Computed values

a-InGaZnO$_{4}$ obtained at a quenching rate of 270 K ps⁻¹, O atom (bonded to 2 Ga and 1 Zn; 3.87 Å from the defect) at an O vacancy (charge 0; the missing O was bonded to 2 In and 1 Zn; nearest metals Zn at 1.7 Å, In at 1.8 Å, In at 2.3 Å, Ga at 3.2 Å and Ga at 3.2 Å)
functional: LAK on r2SCAN geometries
remark: such values missed their lab check; a learned potential made the glass
quadrupole coupling C_Q of ¹⁷O: 5.35 MHz